Calculated properties

reaction MoO2(CH3C(O)CHC(CH2)O)(acac)* → MoO2(acac)* + CH3C(O)CHC(CH2)O* on Mo(321), acac: acetylacetonate by rev-vdW-DF2 (remark: the barrier may be far too high, as the path may not begin at the reactant's lowest pose; an earlier saddle may be higher) -> d(Mo–C) at the transition state for the bond being cleaved 2.91 Å, abs(ν$_{imag}$) at the TS, rigid slab 151 cm-1, net atomic Bader charges summed over the adsorbate in the transition state -4.42 e, zero-point vibrational energy correction to the forward reaction barrier -0.04 eV